Computed values

HSE06 hybrid DFT run on TlTaSe3 [Pnma, no. 62], (010) facet, 5.4 Å film finished: theoretical minimum vertical band gap = 1.761 eV
PET-OMat-S (machine-learned potential) run on Pt6Ni2Al [C2/m, no. 12] (remark: without LO-TO splitting) finished: highest-frequency Γ mode without LO–TO splitting = 321 cm-1
r2SCAN meta-GGA run on NiTeO4 [P21/c, no. 14], S_O defect (next to 2 Ni and 1 Te), 1 in 24 finished: total magnetization of the cell = 0.000 μ_B, maximum atom-resolved spin moment = 1.683 μ_B
HSE06 hybrid DFT run on InAl3B4As8 [Cm], neutral As-on-B antisite (site 2 of 4), 48-atom cell finished: density of states N(E) averaged over approximately EF ± 0.4 eV = 0.056 states/eV per atom
DFT-LDA run on IrPTe [Pmn21, no. 31], (010) facet, 9.8 Å film finished: vacuum work function = 4.80 eV
HSE06 hybrid DFT run on Rh7In [Fm-3m, no. 225], neutral V_Rh defect (next to 2 In and 10 Rh), 32-atom cell finished: density of states N(E) averaged over approximately EF ± 0.4 eV = 0.724 states/eV per atom
r2SCAN+rVV10 run on Cu2Te (cuprous telluride) [Cmcm, no. 63] finished: enthalpy of formation = 0.03 eV/atom; vs experiment: Cu2Te (phase not stated): formation enthalpy -10 kcal/mol (298 K)
MACE-MPA-0 (machine-learned potential) run on Ta3WC3 [R3m, no. 160] (remark: without LO-TO splitting) finished: highest-frequency Γ mode without LO–TO splitting = 616 cm-1
HSE06 hybrid DFT run on La2Pd2Pb [P4/mbm, no. 127], Sn_Pb defect, 1 in 6 finished: density of states N(E) averaged over approximately EF ± 0.4 eV = 0.472 states/eV per atom
HSE06 hybrid DFT run on CaPtZn3, thin film exposing the (110) face, about 10 Å thick ({112} on the underlying tetragonal axes), with Ba for the outermost Ca finished: theoretical VBM–CBM gap = 0.00 eV
GGA-PBEsol run on Y2Pt4InGe3 [C222, no. 21], Ga_Ge defect (8-fold site), 1 in 9 finished: substitution energy = -0.21 eV
HSE06 hybrid DFT run on Ca4PbTe5 [I4/mmm], (110) surface, 9.5 Å film finished: ionization potential = 4.77 eV